First-principles data

Bi2Sn2Se5 (P21/m) | r2SCAN+rVV10 | incompressibility 32 GPa
Ra2TeO5 (Pnma) | DFT (PBEsol) | net spin moment 0.00 Bohr magnetons per atom